| crystal | system | functional | remark | C 1s BE (vs. E<sub>vac</sub> of the adsorbate-free surface, one-point calibration to experiment) [eV] |
|---|---|---|---|---|
| hydroxylated α-cristobalite SiO<sub>2</sub>(101) (single silanols, 4.9 OH/nm²) | C atom (in C13H17Hf; bonded to 3 H and C; one of 2 alike) of the adsorbed product of the step O-H* + Hf(MeCp)2Me(OMe) → O-Hf(MeCp)2Me* + MeOH, coverage 0.61 per nm² | PBEsol ΔSCF on r2SCAN+rVV10 geometries | its lab check passed, but had no case like this; the product may have lower forms | 290.12 |